Bismuth on the sulfur site in 2H-MoS₂ (space group P6₃/mmc) was studied in HSE06, where its closest bismuth–molybdenum distance, charge state 0 equals 2.81 angstrom, its off-center distance of the Bi dopant, charge state 0 equals 0.50 angstrom, its closest bismuth–molybdenum distance, charge state -1 equals 2.77 angstrom and its off-center distance of the Bi dopant, charge state -1 equals 0.40 angstrom.
Within scalar-relativistic r2SCAN, a single gas-phase pair of neutral O and F atoms (lowest electronic state found, spin-unrestricted) is found to have a Nα − Nβ at R = 0.3 Å of 3, a Nα − Nβ at R = 0.35 Å of 3, a Nα − Nβ at R = 0.4 Å of 3, a Nα − Nβ at R = 0.45 Å of 3, a Nα − Nβ at R = 0.5 Å of 3 and a Nα − Nβ at R = 0.6 Å of 3.
Within r²SCAN, an O atom (bonded to 2 In, 1 Ga and 1 Zn; 3.19 Å from the defect) at an O vacancy holding one H (charge +1; as H on metal; the missing O was bonded to 2 In and 2 Zn; nearest metals Zn at 1.7 Å, Zn at 2.0 Å, In at 2.1 Å, In at 3.0 Å and In at 3.5 Å) in melt-quenched amorphous InGaZnO₄ (quench rate 270 K/ps) (remark: such values missed their lab check; a learned potential made the glass; the sign means little, as η is near 1) is found to have a ¹⁷O quadrupole coupling constant (C_Q) of -1.29 MHz and an EFG asymmetry parameter η of 0.94.
Palladium on the hafnium site in baddeleyite-type HfO₂ (net spin 1 μB at charge -1 and 0 μB at charge -2, in a metastable form at charge -2) was studied in DD-r2SCAN + one-dimensional multiphonon theory with HSE06 coupling (remark: a lower electronic state was found; such values missed their lab check badly, and real capture can be far faster), where its direct MPE electron capture cross section at 300 K (initial charge -1) equals 7.2e-24 cm².
Within ωB97X-D3(BJ), gaseous SiCl3(OiPr)⁺ (doublet, cation of: trichloro(isopropoxy)silane) is found to have a spin population on the O-i-Pr fragment from Hirshfeld analysis of 0.95.
IrAl3 (space group P63/mmc) was studied in rev-vdW-DF2, where its nearest-neighbour Al-Al distance equals 2.662 angstrom and its closest Al-Ir contact equals 2.475 angstrom.
the Mo(bcc)/Ru(hcp) interface in the (001)/(101̄0) orientation (listed from the bottom up, matched at 7:6 surface cells, strained by up to 1.5%, each crystal's close-packed rows turned from the last one's by 11°) was studied in r²SCAN (remark: an idealized interface; a lower structure may exist), where its interlayer separation d (lower Mo/upper Ru) equals 0.20 angstrom and its shortest Mo-Ru nearest-neighbor distance across the Ru-on-Mo interface equals 2.26 angstrom.
Hf₂PdSb₃ (space group P4̄m2) (r2SCAN structure) was studied in r2SCAN + Boltzmann transport with a constant mean free path (remark: not checked against measurements), where its three-axis-averaged transverse orbital Δρ/ρ(0) at Bℓ = 100 T nm (ℓ the mean free path) equals 3.0 %, its three-axis-averaged transverse orbital Δρ/ρ(0) at Bℓ = 1000 T nm (ℓ the mean free path) equals 74 %, its orbital magnetoresistance with field parallel to current (average of three axes, B times mean free path = 100 T nm) equals 1.3 % and its orbital magnetoresistance with field parallel to current (average of three axes, B times mean free path = 1000 T nm) equals 12 %.
the gas-phase dissociative electron attachment e⁻ + ZnCl2(PMe3) → ZnCl2⁻ + PMe3 was studied in r2SCAN-D4//ωB97X-D3(BJ) (remark: not checked against measurements), where its thermochemical threshold Eth(0 K) equals -0.07 eV.
Within PBE0-D3(BJ)//ωB97X-D3(BJ), the gas-phase dissociative electron attachment e⁻ + SnMe2Br → SnMe2 + Br⁻ (remark: not checked against measurements) is found to have a thermochemical threshold Eth(0 K) of -0.70 eV.
The reaction O-H* + Hf(NEtMe)4 → O-Hf(NEtMe)3* + HNEtMe (Hf(NEtMe)4 = tetrakis(ethylmethylamido)hafnium) on Co native oxide surface model: wurtzite CoO(0001), 5.7 OH/nm², all bridging (1.40 nm² cell) was studied in optB88-vdW//r2SCAN+rVV10 (remark: r2SCAN+rVV10 missed its lab check on barriers; this method nearly closes the oxide's gap), where its transition-state level, with the zero of energy at the separated reactants equals -2.12 eV.
Within r2SCAN+rVV10, Y,Ta-codoped polar orthorhombic Hf₀.₅Zr₀.₅O₂ (Pca2₁) with 6.25% Y and 6.25% Ta on the cation sites (stress-free, one quasi-random Hf14Zr14Y2Ta2O64 cell, uniform polarization reversal with the polar and spacer layers swapping roles) (remark: this method missed its lab check; another path to the same state is lower; real films switch at far lower fields) is found to have a forward-switching intrinsic Ec, from the steepest gradient of the energy–polarization path of 14.4 MV/cm and an intrinsic coercive field from the maximum slope of the switching path, backward of 14.6 MV/cm.
Tricarbonyl(1,3-cyclohexadiene)ruthenium adsorbed on a full inhibitor layer of ethanol (bound by EtOH → C2H5O* + ½ H2; 5.7 per nm²), less one molecule per cell, on clean (0001) surface of ruthenium (1.57 nm² cell) was studied in optB88-vdW//r2SCAN+rVV10 (remark: not checked against measurements; it binds more strongly between the inhibitors), where its molecular ΔE_ads (negative for binding) equals -0.88 eV.
antipolar orthorhombic (Pbca) Hf0.5Zr0.5O2 with Si on 6.25% of the cation sites (clamped to the polar phase's (001) plane at -3% biaxial strain, in its own lowest orientation, one quasi-random Hf15Zr15Si2O64 cell) was studied in r2SCAN+rVV10, where its average Bader charge of Si equals 3.28 e, its average Bader charge of Hf equals 2.73 e, its average Bader charge of Zr equals 2.69 e and its average Bader charge of O equals -1.37 e.
Within r²SCAN, the Σ17 (530)[001] symmetric tilt grain boundary in β-Sn (remark: not checked against measurements; r2SCAN puts another bulk phase lower; may depend on the cell's size; the boundary is a wide layer) is found to have a separation energy per unit area with respect to the crystal's relaxed free surfaces of 0.74 J/m^2.
a stack of pseudomorphic GaP on Si(001) (interface 1) was studied in r²SCAN (remark: the same calculation in HSE06 missed its lab check), where its valence band offset (VBM of Si less that of GaP) equals 0.70 eV.
an isolated Co atom on a single MoTe₂ layer was studied in transition-state theory on rev-vdW-DF2 with r2SCAN+rVV10's prefactor (remark: the same calculation in r2SCAN+rVV10 missed its lab check on barriers; the adatom is metastable, as it's lower once it enters or rearranges the surface; assumes that the spin changes freely along the path), where its rate constant k_hop(25 °C) per path, easiest direction equals 4.1e-06 s⁻¹, its rate constant k_hop(100 °C) per path, easiest direction equals 0.022 s⁻¹, its rate constant k_hop(250 °C) per path, easiest direction equals 400 s⁻¹ and its rate constant k_hop(400 °C) per path, easiest direction equals 93000 s⁻¹.
Within rev-vdW-DF2, an ordered monolayer of the carboxylic acid C11H5F17O2 (R-COOH → RCOO* + H*, R = 1H,1H,2H,2H-perfluorodecyl, H* on a surface anion) on pristine anatase TiO₂(101) (2.07 molecules per nm², 2 per cell) (remark: this kind of calculation missed its lab check; such tilts were far too large) is found to have a mean chain tilt from the substrate normal of 61 degrees.
The reaction F* + SiMe3* → SiMe3F (ligand's removal by a reducing agent's fragment; following SiMe3F → SiMe3* + F*; the grafted Si is bonded to three Mo of the surface) on bare Mo(110) (1.12 nm² cell) was studied in transition-state theory on rev-vdW-DF2//r2SCAN+rVV10 (remark: not checked against measurements), where its log10 of k in 1/s for the activated step at a temperature of 100 °C equals -4.8, its log10 of k in 1/s for the activated step at a temperature of 200 °C equals -1.1, its log10 of k in 1/s for the activated step at a temperature of 300 °C equals 1.2 and its log10 of k in 1/s for the activated step at a temperature of 400 °C equals 2.9.
An O atom (bonded to 3 In; 3.16 Å from the defect) at an O vacancy (charge 0; the missing O was bonded to 3 In; nearest metals In at 1.9 Å, In at 2.5 Å, In at 2.5 Å, In at 3.1 Å and In at 3.3 Å) in a-In-Zn-O (cation ratio In:Zn = 5:1) was studied in LAK on r2SCAN geometries (remark: such values missed their lab check; a learned potential made the glass; it may ionize in a larger cell), where its ¹⁷O quadrupole coupling constant (C_Q) equals 3.68 MHz.
Within optB88-vdW//rev-vdW-DF2, HCO* → CO* + H* on C49 TiSi₂(021) (Si-terminated, a < c < b setting) (remark: not checked against measurements) is found to have a ΔrE for separately adsorbed species of -0.03 eV.
the gas-phase reaction Si(NMe2)3(NEtMe) → Si(NMe2)2(NEtMe) + NMe2 was studied in CCSD(T)//PBE0-D3(BJ) (remark: not checked against measurements), where its bond dissociation enthalpy, ΔH_298 equals 418.6 kJ mol⁻¹.
Within ωB97M-V//ωB97X-D3(BJ), the gas-phase dissociative ionization e⁻ + SiF4(NMe3) → SiF4 + NMe3⁺ + 2 e⁻ (remark: not checked against measurements) is found to have a thermochemical threshold Eth(0 K) of 8.26 eV.
the gas-phase dissociative electron attachment e⁻ + ZrCl3(Me-amd) → ZrCl2(Me-amd) + Cl⁻ (Me-amd: N,N'-dimethylacetamidinato) was studied in B2GP-PLYP-D3(BJ)//ωB97X-D3(BJ) (remark: not checked against measurements), where its thermochemical threshold Eth(0 K) equals 1.32 eV.